Calculated properties

Task: estimate the DD-PBE0 on HSE06 geometries result for a Ca-on-Ga substitution (Ca$_{\mathrm{Ga}}$) in wurtzite GaN (charge 0, spin 1/2, about Cs symmetry, nucleus: Ga with 4 N at 1.93 to 1.95 Å, 4.67 Å from the atom with the most spin, mean of 2 alike) (remark: the isotropic part lacks core polarization).
Answer: ⁶⁹Ga isotropic hyperfine coupling -8.13 MHz and dipolar hyperfine coupling T(⁶⁹Ga) (A∥ = A$_{iso}$ + 2T) 3.23 MHz